Calculated properties

Within transition-state theory with Eckart tunneling on ωB97M-V//ωB97X-D3(BJ), the gas-phase protolysis Ir(EtCp)(cod) + HCl → Ir(cod)Cl + EtCpH (EtCpH: 1-ethylcyclopentadiene, cod: 1,5-cyclooctadiene) (remark: this method missed its lab check on rates) is found to have a log10 of the rate constant in cm³ molecule⁻¹ s⁻¹ (100 °C, high-pressure limit) of -28.3, a log10 of the rate constant in cm³ molecule⁻¹ s⁻¹ (200 °C, high-pressure limit) of -25.2, a log10 of the rate constant in cm³ molecule⁻¹ s⁻¹ (300 °C, high-pressure limit) of -23.1 and a log10 of the rate constant in cm³ molecule⁻¹ s⁻¹ (400 °C, high-pressure limit) of -21.7.

the reaction Si(CH3)(N(C(CH3)(NCH(CH3)2))(CH(CH3)2))* → iPr-amd* + SiCH3* on Cu(111) (iPr-amd: N,N'-diisopropylacetamidinate) was studied in rev-vdW-DF2 (remark: not checked against measurements), where its reaction energy (each species adsorbed separately) equals 0.25 eV.

Within LDA, oxygen-deficient Al-doped rutile TiO2 (2 Ti-site Al and 1 O vacancy in 16 f.u.) (pseudomorphic (110) film on IrO2, lowest-energy arrangement identified, monoclinic Cm) (remark: not checked against measurements; the rutile cell can't hold a distortion that may lower it; for one orientation of the dopants) is found to have a strain energy relative to the stress-free cell of 157.9 meV per formula unit, a mean in-plane stress (positive if tensile) of 9.7 GPa, a strain imposed on the film's plane through the basal lattice constant (positive if tensile) of -2.13 % and a strain imposed on the film's plane through lattice constant c (positive if tensile) of 7.81 %.

the O-site Cl dopant in amorphous InGaZnO (In/Ga/Zn = 1/2/1) (O site, original bond lengths 1.86 Å (Ga), 2.06 Å (In), 2.16 Å (In), Fermi energy at the CBM, relative to ½Cl2 and ½O2) was studied in HISS (remark: a learned potential made the glass; not checked against measurements; one site in one model; may include the glass's own relaxation; the ion has left its site, so it's more like an interstitial near a neutral vacancy), where its formation energy (charge -1) equals 2.37 eV.

Within transition-state theory with Eckart tunneling on PW6B95-D3(BJ)//ωB97X-D3(BJ), the gas-phase reaction Ru(tmm)(CO)2 + Si(CH3)(OSiH3)3 → Ru(Si(OSiH3)3)(CH3)(tmm)(CO)2 (second reactant: a molecular model of a methyl; surface modeled: a low-k organosilicate; tmm: trimethylenemethane) (remark: not checked against measurements; the pair has a much lower bound form, so the molecule may stay on the site instead) is found to have a log10 of the rate constant in cm³ molecule⁻¹ s⁻¹ (100 °C, high-pressure limit) of -21.7, a log10 of the rate constant in cm³ molecule⁻¹ s⁻¹ (200 °C, high-pressure limit) of -20.7, a log10 of the rate constant in cm³ molecule⁻¹ s⁻¹ (300 °C, high-pressure limit) of -20.1 and a log10 of the rate constant in cm³ molecule⁻¹ s⁻¹ (400 °C, high-pressure limit) of -19.6.

Within DD-PBE0 on HSE06 geometries, substitutional Cu (Cu_C) in carbon (No. 227) (charge 0, spin 3/2, about Td symmetry, nucleus: C with 4 C at 1.54 to 1.55 Å, 2.96 Å from the atom with the most spin, mean of 12 alike) is found to have an isotropic ¹³C hyperfine coupling a of 2.20 MHz, an axial ¹³C hyperfine coupling b (A∥ = a + 2b) of -0.39 MHz and a net spin on the atom (in its Voronoi cell) of 0.011 electrons.

The jump of one host Al atom into a neighboring Al vacancy in PtAl (P213) (3.02 Å jump with fractional vector -0.19, 0.31, 0.5) was studied in RPBE + a wind-force scattering model (remark: the same calculation in r2SCAN missed its lab check; its sign is often wrong in transition metals), where its electron-wind coefficient K, the wind's effective charge times the resistivity (negative if pushed along the electron flow) (current along the jump) equals -28 μΩ cm.

Within r2SCAN + a Boltzmann size-effect model, half-Heusler MgNiSb (No. 216) (no grain boundaries, completely diffuse surface scattering, orientation average) (remark: not checked against measurements; its bulk resistivity comes from a calculation that missed its lab check) is found to have a square-wire resistivity at 295 K (5 nm wide) of 29.3 μΩ cm, a square-wire resistivity at 295 K (10 nm wide) of 18.9 μΩ cm, a square-wire resistivity at 295 K (20 nm wide) of 13.6 μΩ cm and a square-wire resistivity at 295 K (50 nm wide) of 10.4 μΩ cm.

ZrCl4 on bare beta-Mo2N(001) (molecular adsorption, coverage 0.69 nm⁻²) was studied in rev-vdW-DF2 (remark: the surface is metastable, as it has a lower form), where its shortest bond from adsorbate Zr to surface Mo equals 2.96 Å.

the P adatom defect in free-standing monolayer MoTe2 (2H phase) was studied in HSE06 (remark: such values missed their lab check), where its transition level above valence band (0/-1) equals 1.34 eV, its transition level below conduction band (0/-1) equals 0.23 eV and its transition level relative to the vacuum level (0/-1) equals -3.88 eV.

A Zn atom (bonded to 4 O; to 3 O without the defect; 3.98 Å from the defect) at interstitial H (charge -1; as a hydroxyl; nearest metals Zn at 2.4 Å, Zn at 2.5 Å, Zn at 2.6 Å, In at 3.1 Å and Ga at 3.3 Å) in low-density amorphous structure of InGaZnO4 at 5.24 grams per cubic centimetre was studied in LAK on r2SCAN geometries (remark: such values missed their lab check; a learned potential made the glass; metals trap two of the electrons, and in HSE06 such forms are almost never as stable as charge +1; includes a lasting rearrangement of the glass), where its quadrupole coupling C_Q of ⁶⁷Zn equals -30.6 MHz.

Mn at the Ru(0001)/TiN(111) coincidence interface with Ti-terminated TiN (solute substitution for Ru at a distance of 1.2 Å from the interface plane, one solute per 1.01 nm², 16:13 surface-cell coincidence, 13.9° rotation, strain on TiN 0.3% and 0.3%) was studied in r2SCAN (remark: not checked against measurements; an idealized interface, with no sites tried inside the TiN), where its segregation energy from a substitutional site in bulk Ru (negative if bound) equals -0.06 eV.

the reaction CO* → C* + O* on Si-terminated tetragonal WSi2(112) was studied in rev-vdW-DF2 (remark: the surface itself rearranges), where its C-O distance in the transition state (breaking bond) equals 1.80 Å, its magnitude of the transition state's imaginary frequency (rigid slab) equals 442 cm-1, its net Bader charge on the adsorbate in the transition state equals -2.66 e and its zero-point correction to the forward barrier equals -0.06 eV.

A Zn atom (bonded to 4 O; 2.81 Å from the defect) at an O vacancy (charge +2; the missing O was bonded to 3 In and 1 Zn; nearest metals In at 2.0 Å, In at 2.2 Å, In at 2.6 Å, Zn at 2.8 Å and Zn at 2.9 Å) in amorphous oxide of In and Zn in the atomic ratio 1:3 was studied in r2SCAN (remark: not checked against measurements; a learned potential made the glass; includes a lasting rearrangement of the glass; without the cell's charged background, about 0.2 eV higher per unit of positive charge; with the core hole its sign may differ), where its initial-state Zn 1s binding-energy shift (relative to its element's mean in the defect-free film) equals 0.06 eV and its initial-state Zn 1s binding-energy shift (relative to the same atom without the defect) equals -0.40 eV.

Within harmonic transition-state theory on r2SCAN+rVV10//rev-vdW-DF2, the H-transfer step from adsorbed MoH2 to the Mo(110) surface, MoH2* → MoH* + H* (remark: the same calculation in rev-vdW-DF2 missed its lab check on barriers) is found to have a log10 of the forward rate constant in s⁻¹ (200 °C) of 11.6, a log10 of the forward rate constant in s⁻¹ (300 °C) of 11.9, a log10 of the forward rate constant in s⁻¹ (400 °C) of 12.1 and a log10 of the backward rate constant in s⁻¹ (300 °C, per site at unit coverages) of 11.2.

An O atom (bonded to 4 Zn; 3.17 Å from the defect) at an O vacancy (charge +2; the missing O was bonded to 1 Ga and 3 Zn; nearest metals Ga at 2.1 Å, Zn at 2.2 Å, Zn at 2.4 Å, Zn at 3.1 Å and Zn at 3.1 Å) in amorphous oxide of Ga and Zn in the atomic ratio 1:2 was studied in LAK on r2SCAN geometries (remark: such values missed their lab check; a learned potential made the glass), where its quadrupole coupling C_Q of ¹⁷O equals 1.89 MHz.

the reaction of WCl5 with SiH4 to form W(SiH3)Cl4 and HCl in the gas phase was studied in ωB97X-D3(BJ), where its reaction entropy at 298 K and 1 bar equals 21.3 J/(mol K) and its zero-point contribution to the reaction enthalpy equals -1.3 kJ/mol.

the reaction cyclo[CH(SiH3)CHCHCHCH]* → (Cp)* + SiH3* on Si-terminated C54-TiSi2(111) was studied in RPBE//rev-vdW-DF2, where its energy of the transition state relative to the gas-phase reactant equals 0.85 eV.

CHCHCHCHCCHC* + O* -> CHCCHCHCCHC* + OH* on Ru (10-11) was studied in harmonic transition-state theory on RPBE//rev-vdW-DF2, where its log10 of the forward rate constant in s⁻¹ (200 °C, per site at unit coverages) equals -0.8, its log10 of the forward rate constant in s⁻¹ (300 °C, per site at unit coverages) equals 1.7, its log10 of the forward rate constant in s⁻¹ (400 °C, per site at unit coverages) equals 3.4 and its log10 of the backward rate constant in s⁻¹ (300 °C, per site at unit coverages) equals 2.8.

the amorphous oxide of In and Ga in the atomic ratio 3:1 (without defects) was studied in r2SCAN (remark: such values missed their lab check, which had only other elements; a learned potential made the glass), where its mean size of the quadrupole coupling C_Q of ¹¹⁵In (mean over 4 quenched samples) equals 207 MHz, its mean size of the quadrupole coupling C_Q of ¹¹⁵In (lowest of 4 quenched samples) equals 194 MHz, its mean size of the quadrupole coupling C_Q of ¹¹⁵In (highest of 4 quenched samples) equals 219 MHz and its scatter (1σ) of the mean size of the quadrupole coupling C_Q of ¹¹⁵In (over 4 quenched samples) equals 12 MHz.

Within HSE06 on r2SCAN+rVV10 geometries, polar orthorhombic (Pca21) HfO2 with Ce on 6.25% of the cation sites ((111) film at +1% biaxial strain, one quasi-random Hf30Ce2O64 cell, lowest unconstrained path found for polarization reversal in 32 formula units) is found to have a calculated band gap (at the transition state) of 3.67 eV.

a polar o-phase (Pca21) ZrO2 (100) film with 6 layers of metal ions and vacuum on both sides (polar axis: c, adsorbed H2O: 3 per face, cell area: 26 Å²) was studied in PBEsol on r2SCAN+rVV10 geometries (remark: not checked against measurements), where its energy relative to the bulk monoclinic (P21/c) phase and free H2O at 0 K equals -94.6 meV per cation and its energy of the crystal that it was cut from relative to the bulk monoclinic (P21/c) phase equals 52.3 meV per cation.

gaseous MoCp(allyl)(CO) (name: (allyl)(carbonyl)(cyclopentadienyl)molybdenum) was studied in binary-encounter-Bethe (BEB) theory on Hartree-Fock orbitals with an ωB97M-V threshold (remark: not checked against measurements; Hartree-Fock's electronic state may differ from DFT's; a ground state's spin is unsure), where its electron-impact ionization rate coefficient (Maxwellian electrons, kT = 2 eV) equals 1.7e-15 m³/s, its electron-impact ionization rate coefficient (Maxwellian electrons, kT = 3 eV) equals 9.1e-15 m³/s, its electron-impact ionization rate coefficient (Maxwellian electrons, kT = 5 eV) equals 4.5e-14 m³/s and its electron-impact ionization rate coefficient (Maxwellian electrons, kT = 10 eV) equals 2e-13 m³/s.

the gas-phase reaction [Li(OEt)]2 → 2 Li(OEt) was studied in a collision-limit estimate on PBE0-D3(BJ) (remark: not checked against measurements), where its log10 of an upper bound on the high-pressure rate constant in s⁻¹ (200 °C) equals -8.0, its log10 of an upper bound on the high-pressure rate constant in s⁻¹ (300 °C) equals -3.3 and its log10 of an upper bound on the high-pressure rate constant in s⁻¹ (400 °C) equals 0.0.

Substitutional Ni (Ni_Si) in silicon (spin magnetic moments of 1 and 0 μB in charge states +1 and 0, respectively) was studied in HSE06 (remark: the spin is unsure; such values missed their lab check), where its emission width at 0 K (electron capture at charge +1) equals 0.13 eV.

eta2-AlCu (r2SCAN-relaxed structure, b < c < a) was studied in r2SCAN, where its mean Fermi velocity equals 11.6 ×10⁵ m/s.

YSi (Cmcm) (stoichiometric crystal) was studied in PBEsol + transition-state theory with r2SCAN vibrations (remark: the same calculation in r2SCAN missed its lab check on diffusion in compounds; a lower path may exist), where its Arrhenius activation energy at 300 °C of the net-transport (not tracer) diffusivity of Y (along c) equals 4.42 eV, its log10 of the net-transport (not tracer) diffusivity of Y in cm²/s at 100 °C (along c) equals -60.4, its log10 of the net-transport (not tracer) diffusivity of Y in cm²/s at 300 °C (along c) equals -39.6 and its log10 of the net-transport (not tracer) diffusivity of Y in cm²/s at 400 °C (along c) equals -33.8.

Within r2SCAN+rVV10, the reaction H* + H* → H2(g) (recombinative desorption) at neighbouring atoms of two dimers in one row (Ge-H and Ge-H) on otherwise clean Ge(001)-2x1, the first atom's dimer partner being one B atom (surface cell area 2.56 nm²) (remark: not checked against measurements) is found to have a reaction energy (to the separated products) of 1.09 eV, a reaction energy (to the adsorbed products, before desorption) of 1.05 eV and a desorption energy of the gaseous product of 0.03 eV.

Within HSE06, Hf9Ni11 (No. 87) (relaxed using the r2SCAN functional) is found to have a product ρλ of resistivity and mean free path (constant mean free path, along a) of 25.8 ×10⁻¹⁶ Ω m², a product ρλ of resistivity and mean free path (constant mean free path, along c) of 23.0 ×10⁻¹⁶ Ω m² and a product ρλ of resistivity and mean free path (constant mean free path, from the conductivity's mean over directions) of 24.8 ×10⁻¹⁶ Ω m².

the reaction cyclo[CH(SiH2)CHCHCHCH]* → (Cp)* + SiH2* on Si-terminated ZrSi2(021) (axes c < a < b) was studied in harmonic transition-state theory on optB88-vdW//rev-vdW-DF2 (remark: the same calculation in rev-vdW-DF2 missed its lab check on barriers), where its log10 of the forward rate constant in s⁻¹ (200 °C) equals 5.6, its log10 of the forward rate constant in s⁻¹ (300 °C) equals 7.0, its log10 of the forward rate constant in s⁻¹ (400 °C) equals 8.0 and its log10 of the backward rate constant in s⁻¹ (300 °C, per site at unit coverages) equals 4.2.

Within HSE06-D3(BJ)//r2SCAN+rVV10, the reaction O-H* + ZrCp(NMe2)3 → O-Zr(C5H5)(NMe2)2* + HNMe2 (first ligand exchange) on hydroxylated m-HfO2(001) with 7.6 bridging OH groups per nm² (surface cell area 1.06 nm²) (remark: r2SCAN+rVV10 missed its lab check on barriers; a lower path may exist; crowded by its periodic images; includes a rearrangement after desorption) is found to have an overall barrier (largest rise from any state to a later one, desorption included) of 0.29 eV.

Within HSE06, Tb-doped monoclinic HfO2 (P21/c) with Tb on 12.5% of cation sites and charge-compensating vacancies on 3.12% of O sites (fully relaxed, single Hf28Tb4O62 SQS) (remark: not checked against measurements; 4f levels left out) is found to have a calculated band gap (counting any defect levels) of 5.33 eV.